First-principles data

formula  space group  case  method  lowest optical phonon frequency at Γ (imaginary shown as negative) [cm⁻¹]
AlInNSb  P3m1  -1% uniaxial strain along [0001]  DFT (LDA)  61.09
Ge5N8Si  Pm  +1.5% uniaxial strain along [001], other dimensions held  PET-OMat-S (machine-learned potential)  115.5